Computed values

[LDA] BaCaSr2Zn2Bi4 (No. 8), ε_biax = +3% in the (001) plane, all other strains zero: calculated band gap = 0.0 eV